Calculated properties

ordered InSe$_{0.75}$S$_{0.25}$, 2D form, biaxial in-plane strain ε = +0.8%
functional: r²SCAN
mean NN distance: 2.614 Å
thickness d from the bottommost to the topmost atom: 5.339 Å
minimum first-shell distance around S: 2.548 Å
longest center-to-vertex distance in the S coordination polyhedron: 2.559 Å

Al$_4$As$_4$GaP in No. 160, +2% biaxial strain parallel to (0001)
functional: GFN1-xTB (tight binding)
E(ε) − E(0): 6.961 meV per atom
mean biaxial stress (tension positive): 2.457 GPa

ordered MoSe$_{1.5}$Te$_{0.5}$ in No. 156, (0001) biaxial strain, ε$_∥$ = +1%, ε$_⊥$ = 0
functional: LDA
electron effective mass: 0.56 m_e

ScCu2GaO4 in P-3m1, +0.8% uniaxial strain along [0001]
functional: MACE-MPA-0 (machine-learned potential)
E(ε) − E(0): 0.701 meV per atom
longitudinal stress in uniaxial tension (+) or compression (−): 2.274 GPa